Calculated properties

As₂₆Se₄₁S₃₃ glass / r2SCAN+rVV10 (remark: a learned potential made the glass) / clamped-ion relative permittivity: 7.21 / relative permittivity εr (static): 10.2
B₀.₆₃Al₀.₃₇O₁.₀₁₈N₀.₃₂₁ glass / r2SCAN+rVV10 (remark: a learned potential made the glass) / clamped-ion relative permittivity: 2.76 / relative permittivity εr (static): 5.93
amorphous In32Sn28Zn20Zr20 oxide / r2SCAN+rVV10 (remark: a learned potential made the glass) / clamped-ion relative permittivity: 4.37 / relative permittivity εr (static): 17.2
amorphous Sn80Ge20 oxide / r2SCAN+rVV10 (remark: a learned potential made the glass) / clamped-ion relative permittivity: 4.17 / relative permittivity εr (static): 14.8
(In₂O₃)₀.₄₀₅(Ga₂O₃)₀.₃₁₉(ZnO)₀.₂₇₆ glass / r2SCAN+rVV10 (remark: a learned potential made the glass) / clamped-ion relative permittivity: 4.12 / relative permittivity εr (static): 15.2
amorphous Zr43Ti38Nb19 oxide / r2SCAN+rVV10 (remark: a learned potential made the glass) / clamped-ion relative permittivity: 5.07 / relative permittivity εr (static): 26.4
amorphous Ge5Se95 / r2SCAN+rVV10 (remark: a learned potential made the glass) / clamped-ion relative permittivity: 7.17 / relative permittivity εr (static): 8.76
(Ta₂O₅)₀.₃₃₃(HfO₂)₀.₄₈₅(Y₂O₃)₀.₁₈₂ glass / r2SCAN+rVV10 (remark: a learned potential made the glass) / clamped-ion relative permittivity: 4.38 / relative permittivity εr (static): 21.1
(SiO₂)₀.₆₆₇(B₂O₃)₀.₂₉₃(P₂O₅)₀.₀₄ glass / r2SCAN+rVV10 (remark: a learned potential made the glass) / clamped-ion relative permittivity: 2.14 / relative permittivity εr (static): 3.69
(HfO₂)₀.₆₁₄(Al₂O₃)₀.₂₀₅(TiO₂)₀.₁₈₁ glass / r2SCAN+rVV10 (remark: a learned potential made the glass) / clamped-ion relative permittivity: 4.11 / relative permittivity εr (static): 18.3
amorphous Sn46In27Hf16Ga11 oxide / r2SCAN+rVV10 (remark: a learned potential made the glass) / clamped-ion relative permittivity: 4.24 / relative permittivity εr (static): 16.2
(HfO₂)₀.₆₀₁(Ta₂O₅)₀.₂₁(Lu₂O₃)₀.₁₈₉ glass / r2SCAN+rVV10 (remark: a learned potential made the glass) / clamped-ion relative permittivity: 4.28 / relative permittivity εr (static): 20.4